DFT results

According to vdW-DF3-opt2, Sr3AlO (Pm-3m) has a density of states within about 0.4 eV of the Fermi level of 0.708 states/eV per atom.